Calculated properties

orthorhombic F3KO3Rb2W [No. 42] by r2SCAN => O 2p orbital occupancy per atom 4.9, barycentre of the filled part of the O 2p band referenced to the valence band edge Ev -1.57 eV, F 2p orbital occupancy per atom 5.7, barycentre of the filled part of the F 2p band referenced to the valence band edge Ev -3.81 eV
orthorhombic Pd6RhZn5 [No. 65] by r2SCAN => Rh 4d orbital occupancy per atom 8.6, rhodium 4d band centre (filled states only, Fermi level at zero) -1.76 eV, Pd 4d orbital occupancy per atom 9.5, palladium 4d band centre (filled states only, Fermi level at zero) -3.05 eV, Zn 3d orbital occupancy per atom 10, zinc 3d band centre (filled states only, Fermi level at zero) -7.25 eV
cubic CGaMn3 [No. 221] by r2SCAN => DOS(EF) 0.46 per eV per atom
rhombohedral F6KRb4 [No. 167] by HSE06 => largest sphere-integrated F moment magnitude 0.17 μB